Calculated properties

We ran PET-MAD-S 1.6 (machine-learned potential) on dihafnium nitride (Hf2N) (space group P42/mnm, #136) (+2.25% biaxial strain in the (001) plane) and found that its energy relative to the unstrained structure is 18.29 meV per atom and its mean in-plane normal stress in the tension-positive convention is 8.211 GPa. When La3Fe5ZrO14 (space group P321) is calculated with PBE+U, the E_f is -2.7 eV atom⁻¹. When In4GaAl2As7 (space group R3m, #160) (on the lattice of In4GaAl2P7) is calculated with PBE, the calculated minimum vertical band gap is 0.285 eV. We ran HSE06@PBE on TlInBi2F8 (space group Cm, #8) (+0.5% uniaxial strain along [100]) and found that its calculated electronic band gap is 4.3 eV.